Calculated properties

Crystal	Space group	Functional	Remark	Result
Co2N	No. 58	r²SCAN	With all its spins parallel, the crystal lies 28 meV per spin above this order in r2SCAN, which is far less than in the model. So its spins don't follow the model, and none of these values can be relied on	asymptotic Curie temperature -649 K
Cr2GaBiS6	No. 11	r²SCAN	-	C44 38.4 GPa; C55 18.5 GPa; C66 30.8 GPa; C15 2.4 GPa; C25 -1.4 GPa; C35 -6.4 GPa
Mg3CaGeN4	No. 8	r²SCAN	-	average volume per atom 12.8 A^3/atom
TaZrCr2O8	No. 65	r2SCAN+U	-	magnetization 0.44 T; DOS spin polarization at E_F 100 %
Na3Yb2CrO6	C2/m	r2SCAN+U	-	nearest-neighbour Cr–O distance 2.06 Å; nearest-neighbour Yb–O distance 2.22 Å; nearest-neighbour Na–O distance 2.37 Å
SnAlSc	No. 63	r²SCAN	-	maximum ρλ over the transport axes 21.9 ×10⁻¹⁶ Ω m²
TiNiSb	F-43m	r²SCAN	-	real dielectric function ε_1(633 nm) 19; optical dielectric constant (imaginary part, 633 nm) 11
Zn2CuV	No. 123	r²SCAN	-	spectral position of the reflectivity minimum 720 nm; R_min at the reflectivity dip 53 %
U2PS	No. 166	r²SCAN	-	Fermi-level density of states g(E_F) in the presence of SOC 0.52 per eV per atom
LiRb2CsBr4	No. 63	r2SCAN+rVV10	-	electron band mass 0.40 m_0
Ir3NiZr2Si4	No. 115	r²SCAN	-	real dielectric function ε_1(633 nm) 0.82; optical dielectric constant (imaginary part, 633 nm) 17
RhPd2Cu9	P4/mmm	r²SCAN	-	volume-normalized absorption cross section of a small nanosphere in water (400–700 nm) 18 μm²/μm³; volume-normalized absorption cross section of a small nanosphere in water (700–1350 nm) 4.9 μm²/μm³
TlPHS3	C2/m	r2SCAN shifted to the HSE06 gap	-	index of refraction along b at a wavelength of 589 nm 2.39; refractive index at 589 nm in a direction 17° from the a axis 2.46; n at 589 nm along the indicatrix axis 33° from the crystallographic c axis 2.63
CaPdAu5	I-4m2	r²SCAN	-	nearest-neighbour Pd–Au distance 2.71 Å; distance between nearest gold atoms 2.78 Å; nearest-neighbour Ca–Au distance 3.00 Å
GaHgMg2Li4	No. 115	r²SCAN	-	plasma energy ħω_p 5.99 eV; RMS Fermi velocity 9.12 ×10⁵ m/s; product of resistivity and mean free path 12.8 ×10⁻¹⁶ Ω m²; lowest free-carrier plasma energy 5.51 eV; maximum Drude plasma frequency 6.22 eV; figure of merit ρλ along the optimal transport axis 11.8 ×10⁻¹⁶ Ω m²
Pt3Pd3Ge2	No. 47	r²SCAN	-	Fermi-level density of states 0.31 per eV per atom